Computed values

r2SCAN+rVV10//rev-vdW-DF2 predicts that scission of surface-bound MoN(CO) into surface-bound MoN and CO on Mo(110) (remark: this method puts whole depositions too far uphill) has an energy of reaction with all species adsorbed separately of 0.63 eV.
r2SCAN+rVV10 predicts that the reaction OMe* + SiMe3(NMe2) → NMe2* + SiMe3(OMe) (SiMe3(NMe2) = (dimethylamino)trimethylsilane) on low-cristobalite SiO₂(101) carrying 4.9 surface-bound OCH₃ species per nm² (lateral cell area: 1.63 nm²) (remark: not checked against measurements) has a reaction energy from the separated reactants to the adsorbed products of -0.43 eV, an overall energy change of reaction from isolated reactants to isolated products of 0.02 eV and a byproduct desorption energy, E_des of 0.46 eV.
r2SCAN+rVV10//rev-vdW-DF2 gives the reaction Ru(C2H5)Cp(CO)2* → Ru(C2H5)Cp(CO)* + CO* on Ru(10-11) (remark: this method puts whole depositions too far uphill; a bond is so stretched that an adsorbate may be little more than its pieces) an energy of reaction with all species adsorbed separately of -1.55 eV.
r2SCAN+rVV10//rev-vdW-DF2 gives the dissociation of adsorbed SiFI₃ into adsorbed SiI₃ and F on the Co/Si-terminated CoSi(100) surface (remark: not checked against measurements; the slab's lower magnetic state isn't used) an energy of reaction with all species adsorbed separately of 0.21 eV.
optB88-vdW//rev-vdW-DF2 gives the reaction AlH2(N(CH3)3)* → AlH(N(CH3)3)* + H* on Al-terminated θ-CuAl2(001) (remark: this method puts whole depositions too far uphill) an energy of reaction with all species adsorbed separately of 0.25 eV.
RPBE//rev-vdW-DF2 gives the F-transfer step from adsorbed SiHF₃ to the Rh(211) surface, SiHF₃* → SiHF₂* + F* (remark: not checked against measurements) an energy of reaction with all species adsorbed separately of 0.40 eV.